Computed values

La1 Na1 O1 S1 (space group #129), constrained to the LaAgOS lattice | GGA-PBEsol | mean nearest-neighbour (NN) spacing: 2.497 Å | mean distance d_avg of the 8 nearest atoms from the Na site: 2.753 Å
Cd7 Se2 Te5 (space group #160), constrained to the Hg7Se2Te5 lattice | GGA-PBE | mean nearest-neighbour (NN) spacing: 2.806 Å | mean distance d_avg of the 4 nearest atoms from the Cd site: 2.838 Å
VSnSe4 (vanadium tin selenide) (space group #164), constrained to the VSnS4 lattice | PBE+D3(BJ) | mean nearest-neighbour (NN) spacing: 2.558 Å | mean distance d_avg of the 3 nearest atoms from the Se site: 2.558 Å
AlAs (space group P63mc), on the lattice of AlP | GGA-PBEsol | mean nearest-neighbour (NN) spacing: 2.367 Å | mean distance d_avg of the 4 nearest atoms from the As site: 2.369 Å
PbMg2SeTe2 (space group Imm2), +2% uniaxial strain along [010], other dimensions held | r²SCAN | mean nearest-neighbour (NN) spacing: 2.777 Å | shortest bond length from Te to its first coordination sphere: 2.791 Å | longest Te bond length in the first coordination shell: 3.134 Å
tetradymite-type Sb2SeTe2, uniaxially strained by +2.25% along [11-20], zero transverse strain | PBE+D3(BJ) | mean nearest-neighbour (NN) spacing: 2.989 Å | shortest bond length from Te to its first coordination sphere: 2.986 Å | longest Te bond length in the first coordination shell: 3.002 Å
BaSrZr2O6 (barium strontium zirconium oxide) (space group #225), [110], [001] shear strain component = +3.38% | GGA-PBEsol | mean nearest-neighbour (NN) spacing: 2.242 Å | shortest bond length from O to its first coordination sphere: 2.077 Å | longest O bond length in the first coordination shell: 2.077 Å
In8P7As (space group R3), -3.6% uniaxial strain along [0001], other dimensions held | r²SCAN | mean nearest-neighbour (NN) spacing: 2.526 Å | shortest bond length from As to its first coordination sphere: 2.580 Å | longest As bond length in the first coordination shell: 2.653 Å
Ti3ZrSi4 (space group Pmmm), +1.6% biaxial strain in the (010) plane, other dimensions held | GGA-PBEsol | mean nearest-neighbour (NN) spacing: 2.674 Å | shortest bond length from Si to its first coordination sphere: 2.642 Å | longest Si bond length in the first coordination shell: 2.931 Å
ThP2 (thorium phosphide) (space group #129), constrained to the ThAs2 lattice | r²SCAN | mean nearest-neighbour (NN) spacing: 2.959 Å | average first-shell bond length around the P site: 3.027 Å
Y2O3 (yttria) (space group #114), constrained to the Bi2O3 lattice | GGA-PBEsol | mean nearest-neighbour (NN) spacing: 2.149 Å | mean distance d_avg of the 5 nearest atoms from the Y site: 2.204 Å
MnTe (manganese telluride) (space group #194), +1.5% equibiaxial strain in (11-20), other strain components zero | GGA-PBEsol | mean nearest-neighbour (NN) spacing: 2.804 Å | shortest bond length from Te to its first coordination sphere: 2.804 Å | longest Te bond length in the first coordination shell: 2.819 Å
As1 Fe3 P2 Rh3 (space group #6), constrained to the Fe3Co3AsP2 lattice | GGA-PBE | mean nearest-neighbour (NN) spacing: 2.224 Å | average first-shell bond length around the Rh site: 2.581 Å
WTe2 (tungsten ditelluride), freestanding sheet, uniaxially strained in-plane by +3%, normal to a shortest lattice vector, remaining dimensions unchanged | GGA-PBEsol | mean nearest-neighbour (NN) spacing: 2.731 Å | vertical distance between the top and bottom atoms: 4.117 Å | shortest bond length from W to its first coordination sphere: 2.687 Å | longest W bond length in the first coordination shell: 2.874 Å
CdSn2O3 (cadmium tin oxide) (space group #11), constrained to the PbSn2O3 lattice | GGA-PBEsol | mean nearest-neighbour (NN) spacing: 2.139 Å | mean distance d_avg of the 4 nearest atoms from the Cd site: 2.241 Å
K2 Se4 Si1 Zn1 (space group #82), constrained to the K2CdSiSe4 lattice | GGA-PBE | mean nearest-neighbour (NN) spacing: 2.643 Å | mean distance d_avg of the 4 nearest atoms from the Zn site: 2.537 Å